DFT results

formula & symmetry & system & functional & remark & result & observed \\
\hline
K3AsS3 & P213 & - & r2SCAN+rVV10 and r2SCAN & - & mean longitudinal polar phonon 22 meV & - \\
CaS$_3$O$_{10}$ & P2$_1$/c, no. 14 & hole transport & HSE06 with spin–orbit coupling & The holes are so heavy that they may hop rather than move in bands, which the calculation assumes & Seebeck coefficient at 300 K (doping 1e+18 per cm³) 712 μV/K; Seebeck coefficient at 300 K (doping 1e+19 per cm³) 513 μV/K; Seebeck coefficient at 300 K (doping 1e+20 per cm³) 314 μV/K; Seebeck coefficient at 300 K (doping 1e+21 per cm³) 114 μV/K & - \\
Fe(AsF$_3$)$_2$(AsF$_6$)$_2$ & P2$_1$/c, no. 14 & - & r2SCAN+U+rVV10 & - & mean on site force constant (Fe) 187 N/m; mean on site force constant (As) 634 N/m; mean on site force constant (F) 180 N/m & - \\
Zn4O3S & I-42m & electrons & HSE06 with spin–orbit coupling & - & Seebeck coefficient at 600 K (doping 1e+18 per cm³) -391 μV/K; Seebeck coefficient at 600 K (doping 1e+19 per cm³) -202 μV/K; Seebeck coefficient at 600 K (doping 1e+20 per cm³) -66 μV/K & - \\
Mo$_3$NiB$_3$ & Cmcm, no. 63 & - & r2SCAN & - & resistivity rise at 300 K 0.43 % per K; resistivity at 77 K 1.8 μΩ cm; resistivity of 8nm wire along best of three axes at 300 K 34 μΩ cm; current weighted mean free path at 300 K 6.8 nm; Drude lifetime at 300 K 14 fs; electronic thermal conductivity by Wiedemann Franz at 300 K 31 W/(m K) & - \\
WO3 & P212121 & - & r2SCAN & - & cohesive energy with spin-orbit coupling 6.33 eV/atom & WO3 (P21/c): cohesive energy 2439.8 kJ/mol, or 6.3217 eV per atom (enthalpy of atomisation at 298.15 K) \\
La$_2$CuTiS$_5$ & Cmc2$_1$, no. 36 & at 300 K & r2SCAN & - & median speed (heat carriers along the best direction) 2.0 km/s; median lifetime (heat carriers along the best direction) 11 ps & - \\
Ca$_2$W$_3$O$_8$ & Cm, no. 8 & electron carriers & HSE06 with spin–orbit coupling & - & Seebeck coefficient at 300 K (doping 1e+18 per cm³) -751 μV/K; Seebeck coefficient at 300 K (doping 1e+19 per cm³) -552 μV/K; Seebeck coefficient at 300 K (doping 1e+20 per cm³) -354 μV/K; Seebeck coefficient at 300 K (doping 1e+21 per cm³) -159 μV/K & - \\